trigonal Pd₃P₂S₈ (0001)/orthorhombic SrZnO₂ (100) heterojunction, fit 2 | r2SCAN+rVV10 with HSE06 band edges | valence band step from SrZnO₂ to Pd₃P₂S₈ -1.30 eV | conduction band step from SrZnO₂ to Pd₃P₂S₈ -2.63 eV
ScAlSi in Cmcm | r²SCAN | volumetric mass density 3.22 g/cm3 | energy relative to the most stable decomposition products 11 meV per atom | cohesive energy of the solid 4.71 eV per atom | density of states at the Fermi level 0.30 per eV per atom
rhombohedral CsICl₂ (01-12)/γ-Bi₂MoO₆ (120) heterojunction | r2SCAN+rVV10 with HSE06 band edges | valence band step from Bi₂MoO₆ to CsICl₂ 0.542 eV | conduction band step from Bi₂MoO₆ to CsICl₂ 0.703 eV
tetragonal SnO (001)/tetragonal Ga₂AsP (112) [zincblende (110)] heterojunction, fit 3 | r2SCAN+rVV10 with HSE06 band edges | valence band step from Ga₂AsP to SnO 0.218 eV | conduction band step from Ga₂AsP to SnO -1.30 eV
orthorhombic ScAlN₂ (010) [wurtzite (10-10)]/rhombohedral CaCO₃ (10-14), fit 2 | r2SCAN+rVV10 | work of interfacial separation 1.82 J m⁻² | d_min (film–substrate) 2.17 angstrom | dipole-induced potential shift at the interface -1.23 eV
hexagonal InGaO₃ (0001)/cubic BAs (111)A, fit 2 | r2SCAN+rVV10 | work of interfacial separation 2.61 J m⁻² | d_min (film–substrate) 1.38 angstrom | dipole-induced potential shift at the interface -0.861 eV
Pm-3m TmIn3(111) on P63/mmc Hf(0001) | r2SCAN+rVV10 | work of interfacial separation 3.02 J m⁻² | d_min (film–substrate) 3.09 angstrom | contact potential difference (CPD) -0.477 eV
cubic BP (110)/tetragonal Ga₂AsP (112) [zincblende (110)] | r2SCAN+rVV10 | work of interfacial separation 1.53 J m⁻² | d_min (film–substrate) 2.03 angstrom | dipole-induced potential shift at the interface 0.735 eV
vertical PtSe₂/ZrNBr heterostructure of monolayers | r2SCAN+rVV10 with HSE06 band edges | conduction band step from ZrNBr to PtSe₂ 0.339 eV
Pm-3m Ti3AlC(100) on Fm-3m TiN(100) | r2SCAN+rVV10 | work of interfacial separation 4.43 J m⁻² | d_min (film–substrate) 2.07 angstrom | contact potential difference (CPD) 1.56 eV
Fd-3m La2Zr2O7(110) on F-43m TbNiSb(110) | r2SCAN+rVV10 with HSE06 band edges (remark: 4f levels left out) | valence band step from TbNiSb to La₂Zr₂O₇ -3.85 eV | conduction band step from TbNiSb to La₂Zr₂O₇ 1.25 eV
perovskite YScO₃ (100)/cubic AlP (110) heterojunction | r2SCAN+rVV10 with HSE06 band edges | valence band step from AlP to YScO₃ -2.14 eV | conduction band step from AlP to YScO₃ 1.90 eV